Compound  Space group  Case  Theory  Remark  Formation enthalpy [eV]
Ge2 La1 Rh1 Zn1  #119  neutral Ge-site vacancy, 25-atom supercell, referenced to the pure elements  SG4  doubtful: it includes the strain energy of another functional's geometry  1.93
Mg1 Pd1 Ti1  #129  neutral antisite Pd on the Ti sublattice, 54-atom supercell, referenced to the pure elements  HSE06  doubtful: it includes the strain energy of another functional's geometry  0.34
Ta1 Ti1 W2  #99  neutral antisite W on the Ti sublattice, 32-atom supercell, referenced to the pure elements  r2SCAN  -  -0.56
As1 C1 N1 Ti3  #164  neutral Ti-site vacancy (next to 3 C), 48-atom supercell, referenced to the pure elements  r2SCAN  -  5.18
silver monoiodide (AgI)  #186  neutral I-site vacancy (site 1 of 2), 32-atom supercell, I-rich conditions  r2SCAN+D3(BJ)-ATM  doubtful: it includes the strain energy of another functional's geometry  3.02
ordered HgS0.5Te0.5  #122  neutral antisite Te on the Hg sublattice, 32-atom supercell, referenced to the pure elements  r2SCAN  -  1.71
Ga1 Te5 Y6  #12  neutral Y-site vacancy (site 2 of 2), 36-atom supercell, referenced to the pure elements  r2SCAN+SOC  doubtful: it includes the strain energy of another functional's geometry  1.59
Nb2 Rh3 Ta1  #123  neutral antisite Ta on the Nb sublattice, 24-atom supercell, referenced to the pure elements  SevenNet-0 (machine-learned potential)  -  -0.14
Mg2 Pb1 Se4 Sn1  #25  neutral antisite Sn on the Mg sublattice (site 1 of 2), 32-atom supercell, referenced to the pure elements  PET-OMat-S (machine-learned potential)  -  1.61
Ge2 Ir1 Ti2  #128  neutral Ir-site vacancy, 40-atom supercell, referenced to the pure elements  r2SCAN  -  2.08
Ag1 Co6 Cu1  #12  neutral antisite Ag on the Co sublattice (next to 3 Ag, 8 Co and 1 Cu), 32-atom supercell, referenced to the pure elements  r2SCAN  doubtful: it includes the strain energy of another functional's geometry  1.01
In4Ga3N7  R3m  neutral In-on-Ga antisite (site 1 of 3), 42-atom cell, from the pure elements  HSE06  doubtful: it includes the strain energy of another functional's geometry  0.87
Cu2 Rh1 Ta1  #119  neutral Cu-site vacancy (site 2 of 2), 36-atom supercell, referenced to the pure elements  PET-MAD-S 1.6 (machine-learned potential)  -  1.40
Mo1 Ni4 Pt1  #216  neutral antisite Mo on the Ni sublattice, 24-atom supercell, referenced to the pure elements  rev-vdW-DF2  doubtful: it includes the strain energy of another functional's geometry  0.94
B8 Co7 Ni1  #6  neutral O interstitial, 32-atom supercell, referenced to the pure elements  r2SCAN  -  4.00
Ba1 P2 Pd8  #12  neutral P-site vacancy, 33-atom supercell, referenced to the pure elements  HSE06  doubtful: it includes the strain energy of another functional's geometry  3.18